Simulation summary

- TiTa7 in R-3m: PBEsol density 15.57 g/cm³, energy above competing phases 23 meV/atom, states at Fermi level 1.45 per eV per atom
- KSbS2 in C2/c: r2SCAN shear modulus 9.3 GPa, Young's modulus 23.9 GPa
- Zr3SnO8 in I-42m, No. 121: HSE06 calculated least direct gap 5.59 eV
- MgPdO3 in P21/c, No. 14: HSE06 calculated band gap 2.93 eV
- Bi2TiO5 in Cmc21, No. 36: HSE06 net moment 0.00 μB/atom
- FeNi6Cu in Fm-3m, No. 225: PBEsol phonon-limited resistivity at 300 K along the best direction 2.20 μΩ cm, mean spin polarisation of a current that phonons alone scatter 88 %, size of the mean spin polarisation of a current that phonons alone scatter 88 %, largest spin polarisation along any direction of a current that phonons alone scatter 88 %
- (1 1 1)-oriented ScMgRhSn surface in F-43m, No. 216: r2SCAN (remark: may be polar) surface energy 1.06 J/m2
- CuAsSe2 in Pnma, No. 62: MPB, on r2SCAN+rVV10 with the gap of HSE06 least pitch of two waveguides at 1550 nm 706 nm